Calculated properties

| Compound | Space group | Case | Theory | Strain energy [meV/atom] | Mean biaxial stress (tension positive) [GPa] |
|---|---|---|---|---|---|
| Ga2 N1 P1 | P3m1, trigonal | -3.6% biaxial strain in the (0001) plane, other dimensions held | PET-OMAD-S (machine-learned potential) | 32.34 | -10.04 |